{"formula": "bare (110) face of tungsten", "case": "reaction Hf(NMe2)4 → C8H23HfN4* + H* (by C-H scission; Hf(NMe2)4 = tetrakis(dimethylamido)hafnium) at a full inhibitor layer of benzotriazole (bound by benzotriazole → C6H5N3*; 2.0 per nm²), less one molecule per cell,, lateral cell area: 1.48 nm²", "xc": "r2SCAN+rVV10", "Bader partial charge on the reacting W atom in the transition-state structure [e]": 0.19, "Bader partial charge on the reacting C atom in the transition-state structure [e]": 0.11, "Bader partial charge on the reacting H atom in the transition-state structure [e]": -0.17}